Computed values

Ni3CoO4 (space group I4/mmm) by HSE06 → theoretical lowest direct bandgap 3.99 eV, ρ 6.73 g/cm^3, decomposition energy (negative if stable) 13 meV/atom
KCeCl3 (space group Pnma) by r²SCAN+U → bulk elastic modulus 21 GPa
triclinic Sc2 Te5 W1 (space group #1) by r²SCAN+rVV10 → V/N 29 Å3/atom
tetragonal Sc1 Si1 Ti1 (space group #129) by r2SCAN → theoretical bandgap 0.0 eV
triclinic Cu3 Ni1 O4 (space group #2) by r²SCAN+U → ρ 6.43 g/cm^3, decomposition energy (negative if stable) 31 meV/atom
3R-copper scandium oxide by r²SCAN+U+rVV10 → modulus of rigidity 46.4 GPa, E 126 GPa
monoclinic iron dioxide (space group #12) by r²SCAN+U+rVV10 → ρ 4.82 g/cm^3
hexagonal C2 Mo1 Os5 Re2 (space group #187) by r2SCAN → net spin moment 0.0 μ_B/atom
monoclinic platinum sesquioxide (space group #10) by r2SCAN → ρ 12.56 g/cm^3, decomposition energy (negative if stable) 69 meV/atom, cohesive energy of the solid 4.50 eV per atom, total DOS at the Fermi energy 0.13 per eV per atom
orthorhombic Co1 Mn1 Nb1 (space group #63) by r2SCAN → formation energy -0.1 eV per atom
rhombohedral Ba6 Ir1 Ni3 O18 Sc2 (space group #166), (01-12) face by r²SCAN+U → surface energy per unit area 0.8 J/m²
cubic Cs2 Mo1 O6 Zr1 (space group #225) by r2SCAN → net spin moment 0.0 μ_B/atom